DFT results

GFN1-xTB (tight binding) gives ordered In0.75Ga0.25P (R3m, #160) (biaxial ε∥ = -2.4%, (0001) plane) a volume of 24.6 Å³/atom.
MACE-MPA-0 (machine-learned potential) predicts that ordered CaBr1.5Cl0.5 (Pm, #6) (+2.4% axial strain along [001] at fixed cross-section) has an energy relative to the unstrained cell of 1.865 meV/atom and a uniaxial stress, positive in tension of 0.752 GPa.
PBE gives CuIrAl (Pmmm, #47) (remark: without LO-TO splitting) a highest zone-center phonon of 396 cm-1.
PET-OMat-S (machine-learned potential) predicts that Ti2CrN3 (P-3m1, #164) has a volume of 9.3 Å³/atom.
PET-MAD-S 1.6 (machine-learned potential) gives aluminum tantalate (I-4m2, #119) (biaxial ε∥ = -1%, (001) plane) an energy relative to the unstrained cell of 2.819 meV/atom and a mean in-plane stress, positive in tension of -3.970 GPa.
Tersoff (force field) gives 4H-germanium (+3.38% [1-100]/[0001] shear strain) a lowest optical phonon at the zone centre (negative if imaginary) of 74.06 cm⁻¹.
SevenNet-l3i5 (machine-learned potential) gives B2NP (P3m1, #156) (remark: doubtful: it relaxed to a cell whose proportions differ from the given one's by over 8%) a bulk modulus of 255 GPa.
PET-OMAD-S (machine-learned potential) predicts that CdSnSbBi (R3m, #160) has an elastic constant C44 of 5.63 GPa, a Poisson's ratio (Hill average) of 0.378, a longitudinal speed of sound in a polycrystal of 2.751 km/s, a transverse speed of sound in a polycrystal of 1.220 km/s and an elastic Debye temperature of 124.6 K.
r2SCAN+rVV10 predicts that a 2D sheet of SnSSe (both in-plane lattice constants changed by -0.8%) has a hole mass (harmonic mean over directions) of 0.356 m_e.
optB86b-vdW predicts that beryllium (P63/mmc, #194) (biaxial ε∥ = +1.6%, (0001) plane) (remark: without LO-TO splitting) has a highest zone-center phonon of 676 cm-1.
PBEsol predicts that Mn5FeSn2 (Amm2, #38) (at a pressure of 15 GPa) has a calculated band gap of 0.00 eV.
PBEsol gives RhAgCuIn (Pmmm, #47) a volume of 15.3 Å³/atom.